DFT results

When IrSb₂ (P2₁/c) is calculated with r²SCAN, the κL,max/κL,min (r2SCAN, 300 K) is 1.3, the lattice thermal conductivity along the least conductive direction at 300 K (r2SCAN) is 15.39 W/m-K, the r2SCAN average phonon linewidth-to-frequency ratio at 300 K is 0.2 %, the r2SCAN Boltzmann-transport lattice thermal conductivity κl along the best-conducting direction at 300 K is 20.05 W/m-K, the r2SCAN BTE mean free path Λ50 at 50% thermal conductivity accumulation at 300 K is 96.3 nm and the average LTC at 300 K excluding isotope scattering, from r2SCAN Boltzmann transport calculations is 18.51 W/m-K. When CeNiC₂ (Amm2) is calculated with r²SCAN, the ΔEf is -0.34 eV per atom. When IrGeAs (Pmn2₁) is calculated with r²SCAN, the theoretical band gap Eg is 0.06 eV. We ran r²SCAN on K₂YScO₄ (P2/c) and found that its ΔEf is -3.00 eV per atom. We ran r²SCAN on Y₂ON (P6̄m2) and found that its cell volume per atom is 16.7 A^3/atom. When ScAcO₃ (R3̄c) is calculated with r²SCAN, the electronic dielectric permittivity εel (r2SCAN meta-GGA) is 4.54. We ran r²SCAN on Cs₂LaAcO₄ (P3̄m1) and found that its ρ is 6.57 g/cm³, its E_compound − E_competing phases is 7 meV per atom and its cohesive energy (E_coh) is 5.28 eV per atom. We ran r²SCAN on YRu₂Si₂ (I4/mmm) and found that its ΔEf is -0.97 eV per atom.